First-principles data

* SnTe (space group R-3m), +0.75% biaxial strain in the (0001) plane: rVV10 lowest optical phonon at the zone centre (negative if imaginary) 43.97 cm⁻¹
* sodium indium selenide NaInSe2 (space group P-3m1): PBEsol lowest optical phonon at the zone centre (negative if imaginary) 99.46 cm⁻¹, mean lattice thermal conductivity at 300 K 1.941 W/(m K), lattice thermal conductivity across the c axis at 300 K 2.305 W/(m K), lattice thermal conductivity along the c axis at 300 K 1.212 W/(m K), mean lattice thermal conductivity at 300 K with a single isotope of each element 1.950 W/(m K)
* Ta-V-Mo compound TaV2Mo5 (space group I4/mmm): HISS lowest optical phonon at the zone centre (negative if imaginary) 141.3 cm⁻¹
* magnesium lead tin selenide MgPb3SnSe5 (space group R3m), keeping the MgPb3SnS5 lattice: PBEsol lowest optical phonon at the zone centre (negative if imaginary) 43.83 cm⁻¹
* Ni-Al compound NiAl (space group P213): r2SCAN lowest optical phonon at the zone centre (negative if imaginary) 165.6 cm⁻¹
* tungsten aluminum sulfide WAlS4 (space group Cmmm): MACE-MPA-0 (machine-learned potential) lowest optical phonon at the zone centre (negative if imaginary) -106.5 cm⁻¹
* tantalum nickel silicide TaNiSi (space group F-43m), under biaxial strain of +1% in the (001) plane: MACE-MPA-0 (machine-learned potential) lowest optical phonon at the zone centre (negative if imaginary) 181.1 cm⁻¹
* cubic antiperovskite AuCa3N, +2.4% strain along the [001] axis, no transverse cell relaxation: r2SCAN lowest optical phonon at the zone centre (negative if imaginary) 62.98 cm⁻¹
* copper sulfide CuS (space group Pmmn): LDA lowest optical phonon at the zone centre (negative if imaginary) 144.7 cm⁻¹
* Hf-Rh-In compound Hf4RhIn (space group P4/mmm): r2SCAN lowest optical phonon at the zone centre (negative if imaginary) 55.55 cm⁻¹
* magnesium beryllium zinc sulfide Mg2BeZnS4 (space group R3m): r2SCAN lowest optical phonon at the zone centre (negative if imaginary) 31.81 cm⁻¹, mean lattice thermal conductivity at 300 K 8.668 W/(m K), lattice thermal conductivity across the c axis at 300 K 10.48 W/(m K), mean lattice thermal conductivity at 300 K with a single isotope of each element 8.947 W/(m K)
* ordered Ta0.2Nb0.8 (space group R-3m), keeping the TaMo4 lattice: MACE-MPA-0 (machine-learned potential) lowest optical phonon at the zone centre (negative if imaginary) 154.8 cm⁻¹
* Cu-Co-Pt-Ni compound Cu2Co2PtNi (space group P4/mmm): SevenNet-l3i5 (machine-learned potential) lowest optical phonon at the zone centre (negative if imaginary) 76.37 cm⁻¹
* MoSTe (space group Cm), under uniaxial strain of +1.5% in the [010] direction: r2SCAN+D3(BJ) lowest optical phonon at the zone centre (negative if imaginary) 81.65 cm⁻¹
* ordered Cd0.6Hg0.4S (space group R3m): PBEsol lowest optical phonon at the zone centre (negative if imaginary) 21.94 cm⁻¹
* scandium gallium nitride Sc2GaN3 (space group C2/m): PBEsol lowest optical phonon at the zone centre (negative if imaginary) 75.86 cm⁻¹